Simulation summary

* Ga3P2N (space group Cc), -1.6% uniaxial strain along [010]: DFT (PBE) longest distance from P to its first shell of neighbours 2.411 Å, mean transverse strain 0.385 %
* rhombohedral FeF$_3$, sheared by +1.12% between the [11$\bar{2}$0] and [1$\bar{1}$00] axes: DFT (PBEsol) largest spin moment on one atom 4.004 μB, energy relative to the unstrained cell 0.175 meV/atom, shear stress 0.454 GPa [experiment: unstrained FeF3 (rhombohedral, R-3c): ordered moment = 4.45 μB (for Fe, neutron diffraction)]
* Sc$_2$GeSb$_2$Se$_7$ (space group P$\bar{3}$m1): rev-vdW-DF2 density 5.244 g/cm³, mean distance to the nearest neighbour 2.761 Å, lattice constant a 3.955 Å, lattice constant c 22.41 Å, mean distance from the Se site to its first shell of neighbours 2.822 Å
* ordered TiSi$_{0.5}$Ge$_{0.5}$ (space group C2/m), biaxially strained by -1.2% in the (001) plane: r2SCAN+rVV10 density of states within about 0.2 eV of the Fermi level 0.479 states/eV per atom, mean Fermi velocity 3.597 10⁵ m/s
* TiMoN$_2$ (space group Pmm2): r2SCAN meta-GGA (remark: doubtful) density of states within about 0.2 eV of the Fermi level 0.053 states/eV per atom
* MgCdW$_2$O$_8$ (space group P2), same cell size and shape as MgZnW$_2$O$_8$: DFT (PBE) mean distance to the nearest neighbour 1.880 Å, mean distance from the Cd site to its 6 nearest neighbours 2.216 Å
* rock-salt TiN (space group Fm$\bar{3}$m): DFT (PBEsol) density of states within about 0.2 eV of the Fermi level 0.403 states/eV per atom, mean Fermi velocity 7.315 10⁵ m/s
* ordered Hf$_{0.5}$Zr$_{0.5}$O$_2$ (space group Pc): PW91 computed band gap 3.8 eV